Calculated properties

| Formula | Case | Theory | Remark | Initial mean ICOHP of intact Nb–Nb backbonds, surface Nb later bonded to 3 added N [eV] | Mean ICOHP of the intact Nb–Nb back bonds after modification, for surface Nb bonded to 3 added N [eV] |
|---|---|---|---|---|---|
| Nb(110) surface carrying 19.6 adsorbed nitrogen atoms per nm², with no termination before adsorption | surface area of 0.92 nm² per cell | r2SCAN+rVV10 | from a provisional projection | -1.99 | -1.15 |